## Sb3AsTe6 (space group P2_1/m, No. 11)
r2SCAN+D4 with independent particles and HSE06's gap, at long wavelengths results
long-wavelength birefringence in the independent-particle approximation: 1.038
index of refraction n(λ → ∞) at the independent-particle level: 4.96

## Li2SnSe3 (space group Cc, No. 9)
an independent-particle absorption spectrum (r2SCAN, shifted to HSE06's gap) results
long-wavelength birefringence in the independent-particle approximation: 0.039
spread of the absorption onset energy E_onset between polarisations: 0.26 eV
index of refraction n(λ → ∞) at the independent-particle level: 2.31
ion-clamped dielectric constant within the independent-particle approximation (IPA): 5.34
calculated absorption onset offset E_onset − Eg: 0.07 eV

## Cu2MgSiTe3S (space group Cm, No. 8)
r2SCAN with independent particles and HSE06's gap, at long wavelengths results
long-wavelength birefringence in the independent-particle approximation: 0.153
index of refraction n(λ → ∞) at the independent-particle level: 2.83

## InGaSe3 (space group P6_1, No. 169)
r2SCAN+rVV10 with independent particles and HSE06's gap, at long wavelengths results
long-wavelength birefringence in the independent-particle approximation: 0.055
index of refraction n(λ → ∞) at the independent-particle level: 2.63

## inverse trirutile Cr2WO6
r2SCAN+U with independent particles and r2SCAN+U's gap, at long wavelengths results
long-wavelength birefringence in the independent-particle approximation: 0.126
index of refraction n(λ → ∞) at the independent-particle level: 2.56

## GaAl3N4 (space group Pm)
r2SCAN with independent particles and HSE06's gap, at long wavelengths results
long-wavelength birefringence in the independent-particle approximation: 0.033
index of refraction n(λ → ∞) at the independent-particle level: 2.05

## wolframite-type NiMoO4 (space group P2/c, No. 13)
r2SCAN+U with independent particles and r2SCAN+U's gap, at long wavelengths results
long-wavelength birefringence in the independent-particle approximation: 0.214
index of refraction n(λ → ∞) at the independent-particle level: 2.60

## orthorhombic Lu2Mo3O12
r2SCAN with independent particles and HSE06's gap, at long wavelengths results
long-wavelength birefringence in the independent-particle approximation: 0.008
index of refraction n(λ → ∞) at the independent-particle level: 1.79